DFT results

Within harmonic transition-state theory on r²SCAN+rVV10//rev-vdW-DF2, the reaction Ru(cymene)* + O* → Ru(cyclo[C(CH(CH2)(CH3))CHCHC(CH3)CHCH])* + OH* on Ru(10-15) (cymene: p-cymene) (remark: the same calculation in rev-vdW-DF2 missed its lab check on barriers) is found to have a log10(kf/s⁻¹) at 200 °C, per site at unit coverages of -3.2, a log10(kf/s⁻¹) at 300 °C, per site at unit coverages of -0.4, a log10(kf/s⁻¹) at 400 °C, per site at unit coverages of 1.5 and a log10 of the backward rate constant in site⁻¹ s⁻¹ at 300 °C and unit coverages of -0.5. Within harmonic transition-state theory on r²SCAN+rVV10//rev-vdW-DF2, CCCC* → CCC* + C* on Mo(321) (remark: the same calculation in rev-vdW-DF2 missed its lab check on barriers; the saddle has no imaginary mode on a rigid slab) is found to have a log10(kf/s⁻¹) at 200 °C of 1.6, a log10(kf/s⁻¹) at 300 °C of 3.5, a log10(kf/s⁻¹) at 400 °C of 4.9 and a log10 of the backward rate constant in site⁻¹ s⁻¹ at 300 °C and unit coverages of 1.0.